Formula & Symmetry & System & Theory & Remark & Principal HFCC A(⁷³Ge), smallest in magnitude [MHz] & ⁷³Ge A-tensor principal component (second largest in magnitude) [MHz] & Principal component of A(⁷³Ge) with the largest absolute value [MHz] \\
\hline
α-quartz silica & - & nearest-neighbor Sn$_{Si}$–Ge$_{Si}$ pair, charge -1, spin 1/2, about C1 symmetry, nucleus: Ge with 4 O at 1.71 to 1.75 Å, part of the defect, 3.0 Å from the atom with the most spin & HSE06 & a lower, rearranged state exists; the isotropic part lacks core polarization & 2.56 & 2.71 & 3.46 \\
diamond-cubic germanium & Fd$\bar{3}$m & nearest-neighbor N$_{Ge}$–Al$_{Ge}$ pair, at the measured lattice, charge -1, spin 1/2, about Cs symmetry, nucleus: Ge with 4 Ge at 2.45 Å, 4.05 Å from the atom with the most spin, mean of 2 alike & HSE06 & this charge is never the stable one; the isotropic part lacks core polarization & -13.0 & -13.5 & -19.0 \\
rutile germanium dioxide & P4$_2$/mnm & Pd$_{Ge}$ defect, charge -1, spin 1/2, about C2h symmetry, nucleus: Ge with 6 O at 1.87 to 1.92 Å, 3.42 Å from the atom with the most spin, mean of 2 alike & HSE06 & the isotropic part lacks core polarization & -1.32 & -1.37 & -1.58 \\
zinc-blende SiGe & F$\bar{4}$3m & Pd$_{Si}$ defect, an ordered alloy, charge -1, spin 1/2, about C1 symmetry, nucleus: Ge with 4 Si at 2.40 to 2.41 Å, 6.13 Å from the atom with the most spin & HSE06 & not the lowest state that a search found; the ground state is unsure; sensitive to the k-mesh; rough, as it's sensitive to the k-mesh; the isotropic part lacks core polarization & -11.1 & -11.4 & -16.3 \\